Calculated properties

Compound  Symmetry  Case  Theory  Remark  Result
SnRh3  Pm-3m  -  DFT-r2SCAN  -  DOS within ~0.4 eV of E_F 1.000 states/eV per atom
CuRuAl2  P4/mmm  1 + 1 superlattice  DFT-HSE06  -  DOS within ~0.4 eV of E_F 0.209 states/eV per atom
Al2B2N3Sb  R3m  -  GAM  -  DOS within ~0.4 eV of E_F 0.104 states/eV per atom
InScTe2  R3m  -  DFT-r2SCAN  -  DOS within ~0.4 eV of E_F 0.215 states/eV per atom
GaCdNiCo2CuFe2  P-4m2  superlattice with a 2 + 2 repeat  DFT-PBEsol  -  DOS within ~0.4 eV of E_F 0.726 states/eV per atom; spin polarisation near the Fermi level -43.40 %; largest atomic spin magnetic moment 2.763 μB
Cd2Au2ScY  P4/mmm  superlattice with a 1 + 1 repeat  DFT-PBEsol  -  DOS within ~0.4 eV of E_F 0.452 states/eV per atom
Cu2Co2NbTi  P-3m1  -  rev-vdW-DF2  -  DOS within ~0.4 eV of E_F 0.974 states/eV per atom
NiCuO2  P-4m2  superlattice with a 2 + 2 repeat  PBEsol+U  -  DOS within ~0.4 eV of E_F 0.389 states/eV per atom
Fe2Sr2As2N  C2/m  -  DFT-r2SCAN  -  DOS within ~0.4 eV of E_F 0.610 states/eV per atom; G_Hill 47.98 GPa; E_VRH 119.7 GPa; ν_H 0.247; longitudinal wave velocity of the polycrystalline aggregate 4.941 km/s; aggregate shear-wave velocity V_S 2.862 km/s
Cr2ZrSe  Cmcm  -  DFT-HSE06  not the ground state; doubtful  DOS within ~0.4 eV of E_F 0.416 states/eV per atom
Pt2Co2Ru2NbTa  Pmmm  superlattice with a 2 + 2 repeat  DFT-PBEsol  -  DOS within ~0.4 eV of E_F 0.802 states/eV per atom
CuZr4As  P4/mcc  -  DFT-PBEsol  -  DOS within ~0.4 eV of E_F 0.901 states/eV per atom
GaHgNi  P42/mmc  -  DFT-r2SCAN  doubtful: the average over energy may be far from the value at the Fermi level itself, and can even change the other way  DOS within ~0.4 eV of E_F 0.419 states/eV per atom
GaAu2  I4/mmm  -  TM  -  DOS within ~0.4 eV of E_F 0.287 states/eV per atom
NiIr3La2As4  P-4m2  -  DFT-r2SCAN  -  DOS within ~0.4 eV of E_F 0.587 states/eV per atom
NiNb  Pmma  -  DFT-r2SCAN  -  DOS within ~0.4 eV of E_F 0.947 states/eV per atom
Au2InSb  Amm2  -  WC  -  DOS within ~0.4 eV of E_F 0.387 states/eV per atom
InNi4Y  F-43m  -  MS-B86bl  -  DOS within ~0.4 eV of E_F 0.760 states/eV per atom
Mo2V4TiHfN4  Pmm2  superlattice with a 1 + 1 repeat  SG4  -  DOS within ~0.4 eV of E_F 0.652 states/eV per atom
Hf4Sc2AsP  Amm2  superlattice with a 1 + 1 repeat  MS0  -  DOS within ~0.4 eV of E_F 0.766 states/eV per atom
LaPdGe2  Cmcm  -  DFT-r2SCAN  -  DOS within ~0.4 eV of E_F 0.390 states/eV per atom
Al2Ga6SrBa  P4mm  superlattice with a 1 + 1 repeat  optB88-vdW  -  DOS within ~0.4 eV of E_F 0.289 states/eV per atom
Cu2Zr2SiGeP2  P-4m2  superlattice with a 1 + 1 repeat  MS0  -  DOS within ~0.4 eV of E_F 0.164 states/eV per atom
Cu2AuS2  I4/mmm  -  MS0  -  DOS within ~0.4 eV of E_F 0.198 states/eV per atom